Task: estimate the G0W0@ωB97X-D3(BJ)//ωB97X-D3(BJ) result for gaseous Si2H5Cl (name: chlorodisilane) (remark: not checked against measurements).
Answer: IE of occupied level 10, numbered from the top with degenerate levels merged 25.3 eV